First-principles data

Task: estimate the DFT-HSE06 result for LaPtIn3 (I4mm, no. 107) (-2% (001) biaxial strain).
Answer: density of states within about 0.2 eV of the Fermi level 0.410 states/eV per atom, energy relative to the unstrained cell 2.126 meV/atom and mean in-plane stress, positive in tension -0.383 GPa

Task: estimate the PET-MAD-S 1.6 (machine-learned potential) result for LaNi2As2 (I4/mmm, no. 139) (-0.75% (001) biaxial strain) (remark: without LO-TO splitting).
Answer: highest zone-center phonon 239 cm-1

Task: estimate the AM05 result for YTl2InCl6 (R3, no. 146).
Answer: electron effective mass 1.02 m_e

Q: What does GW (G0W0 from HSE06) give for Sc2GaN3 (C2/c, no. 15) (lattice parameters set to Sc2InN3 values)?
A: The calculated smallest direct gap is 2.658 eV.

Task: estimate the GAM result for Hf2GaN (P63/mmc) (+0.5% uniaxial strain along [1-100]).
Answer: volume 15.6 Å³/atom

Q: What does HISS give for SnS (P63mc, no. 186) (lattice parameters set to SnSe values)?
A: The calculated band gap is 1.01 eV.
Measurements on unstrained SnS (orthorhombic, Pnma) find a band gap of 1.09 eV (300 K, direct).

Task: estimate the DFT-PBEsol result for CsBeAs (C2/m).
Answer: electron effective mass 0.64 m_e

Task: estimate the rVV10 result for Mg2Al2S2Se3 (P-3m1, no. 164).
Answer: volume 22.6 Å³/atom

Q: What does r2SCAN+rVV10 give for TaV2N (C2/m)?
A: The density of states within about 0.2 eV of the Fermi level is 0.501 states/eV per atom and the mean Fermi velocity is 3.491 10⁵ m/s.

Q: What does DFT-r2SCAN give for GaBP2 (P-4m2, no. 115) (ε_[100] = -0.8%, uniaxial)?
A: The calculated smallest direct gap is 0.931 eV.

Task: estimate the r2SCAN+SOC result for Ca2Pd3Ag (R-3m, no. 166).
Answer: volume 19.4 Å³/atom

Q: What does DFT-PBEsol give for RbMg2BO3Br2 (R32, no. 155)?
A: The electron effective mass is 0.44 m_e.

Q: What does MACE-MPA-0 (machine-learned potential) give for Mg3Zn3GeO8 (C2/m, no. 12)?
A: The bulk modulus is 137 GPa.

Q: What does r2SCAN+rVV10 give for VSnSSe3 (Cm, no. 8)?
A: The volume is 23.0 Å³/atom.

Task: estimate the DFT-PBEsol result for TiMo5IrAg (Pmm2).
Answer: lowest optical phonon at the zone centre (negative if imaginary) 89.33 cm⁻¹

Task: estimate the DFT-HSE06 result for SrInBi2 (C2/m, no. 12).
Answer: volume 31.1 Å³/atom